DFT results

MoC [P-6m2], Fe migration by the vacancy mechanism, on Mo's site, paired with a vacancy of Mo by RPBE on r2SCAN geometries (remark: not checked against measurements) -> solute–vacancy binding enthalpy at 0 K (positive when the pair is bound) 0.12 eV